Calculated properties

Calculations on the reaction O-H* + SiI4 → O-SiI3* + HI (first ligand exchange) on amorphous SiO2 with 4.1 OH per nm² (1.45 nm² cell) with rev-vdW-DF2//r²SCAN+rVV10 (remark: not checked against measurements; one patch of a glass that a learned potential made) yield an adsorption energy before reaction (negative if bound) of -0.78 eV, a reaction energy (from the separated reactants to the separated products) of -0.45 eV, a reaction energy (from the separated reactants to the separated products, at the best site found) of -0.70 eV, a reaction energy (from the separated reactants to the adsorbed products, before desorption) of -0.70 eV and a desorption energy of the gaseous product of 0.25 eV.